DFT results

We ran scalar-relativistic ωB97M-V on an isolated pair of neutral He and Rh atoms (lowest electronic state found, relative to the separate atoms) (remark: not checked against measurements) and found that its interaction energy (0.7 Å apart) is 65.58 eV, its interaction energy (0.8 Å apart) is 39.23 eV, its interaction energy (0.9 Å apart) is 23.65 eV, its interaction energy (1 Å apart) is 14.17 eV, its interaction energy (1.1 Å apart) is 8.371 eV and its interaction energy (1.2 Å apart) is 4.852 eV.